Computed values

PBE run on cubic Ba2PbHfO6 (#225) finished: E_f = -2.49 eV atom⁻¹
r2SCAN run on rhombohedral Ga13Ge2 (#166) finished: E_f = 0.05 eV atom⁻¹